Calculated properties

HiPr-amd adsorbed on Al/Ni-terminated NiAl(110), HiPr-amd: N,N'-diisopropylacetamidine by rev-vdW-DF2 => d_min(N–Al), adsorbate N to surface Al 2.03 Å, r_max(C–C), adsorbate-internal bonds 1.53 Å, largest C-N bond length inside the adsorbate 1.49 Å
N₂ adsorbate on Al₃Ta(110), Al-terminated by rev-vdW-DF2 => d_min(N–Al), adsorbate N to surface Al 1.98 Å, d_min(N–Ta), adsorbate N to surface Ta 2.23 Å, N–N bond length in the adsorbate 1.46 Å
CH3NH2 adsorbed on Al-terminated θ-CuAl2(001) by rev-vdW-DF2 => d_min(N–Al), adsorbate N to surface Al 2.07 Å, carbon–hydrogen bond length in the adsorbate 1.10 Å, carbon–nitrogen bond length in the adsorbate 1.48 Å, nitrogen–hydrogen bond length in the adsorbate 1.03 Å
N₂ adsorbate on Al₃Ti(110), Al-terminated by rev-vdW-DF2 => d_min(N–Al), adsorbate N to surface Al 1.95 Å, d_min(N–Ti), adsorbate N to surface Ti 2.14 Å, N–N bond length in the adsorbate 1.44 Å
NO on the mixed aluminum/scandium-terminated Al₃Sc (111) surface by rev-vdW-DF2 => d_min(N–Al), adsorbate N to surface Al 1.91 Å, d_min(N–Sc), adsorbate N to surface Sc 2.16 Å, d_min(O–Sc), adsorbate O to surface Sc 1.97 Å, nitrogen–oxygen bond length in the adsorbate 1.42 Å
NMe3 adsorbed on bare α-Al2O3(0001), associative (non-dissociative) adsorption at 0.73 nm⁻² by r2SCAN+rVV10 => d_min(N_ads-Al_surf) 1.97 Å, largest change in C-N bond length on adsorption 0.031 Å, largest change in C-H bond length on adsorption -0.011 Å
SiMe2(NMe2)2 adsorbed on bare AlN(10-10), associative (non-dissociative) adsorption at 1.08 nm⁻² by r2SCAN+rVV10 (remark: at best metastable, as a reacted form is lower in r2SCAN+rVV10) => d_min(N_ads-Al_surf) 2.12 Å, largest change in Si-N bond length on adsorption 0.098 Å, largest change in C-N bond length on adsorption 0.056 Å, largest change in Si-C bond length on adsorption -0.025 Å
adsorbed NH₃ on bare Al(111), associative (non-dissociative) adsorption at 0.91 nm⁻² by RPBE => d_min(N_ads-Al_surf) 2.16 Å